Simulation summary

| Compound | Space group | Method | Result |
|---|---|---|---|
| PrMn6Sn6 | Immm | r2SCAN meta-GGA | 5d-projected local density of states at the Fermi level per eV per praseodymium atom 0.70; 3d-projected local density of states at the Fermi level per eV per manganese atom 0.77; 5s-projected local density of states at the Fermi level per eV per tin atom 0.045; 5p-projected local density of states at the Fermi level per eV per tin atom 0.27 |
| Eu2RhSbO7 | Imma, #74 | r2SCAN meta-GGA | 5d-projected local density of states at the Fermi level per eV per europium atom 0.031; 4f-projected local density of states at the Fermi level per eV per europium atom 2.64; 4d-projected local density of states at the Fermi level per eV per rhodium atom 0.43; 5s-projected local density of states at the Fermi level per eV per antimony atom 0.003; 5p-projected local density of states at the Fermi level per eV per antimony atom 0.019; 2p-projected local density of states at the Fermi level per eV per oxygen atom 0.096 |